crystal & system & method & remark & O-Sr separation at the saddle point (bond formed in the reaction) [Å] & H-F separation at the saddle point (bond formed in the reaction) [Å] & H-O separation at the saddle point (bond broken in the reaction) [Å] & lower-bound estimate of the imaginary harmonic frequency at the transition state [cm-1] \\
\hline
SrF$_{2}$ (111) & ligand transfer F* + Hacac → acac* + HF, which hands acac to a top Sr atom (originally bonded to 7 F), 1.29 nm² surface cell & r2SCAN+rVV10 & the saddle may be that of another motion & 3.22 & 0.94 & 2.26 & 174 \\